{"compound": "ordered AgAl0.5Ga0.5Se2", "space_group": "I-4, tetragonal", "method": "PET-OMAD-S (machine-learned potential)", "lowest ω_opt(Γ) (< 0 if imaginary) [cm-1]": 20.92}
{"compound": "K2NaYCl6", "space_group": "R-3, rhombohedral", "system": "biaxial ε∥ = +1.5%, (0001) plane", "method": "r²SCAN", "lowest photon energy hν with α ≥ 10 μm⁻¹ [eV]": 5.974, "optical reflectance for 589 nm light [%]": 6.466, "index of refraction n for 589 nm light": 1.682, "589 nm extinction coefficient": 0.000, "index of refraction n for 193 nm light": 2.134, "193 nm extinction coefficient": 0.897}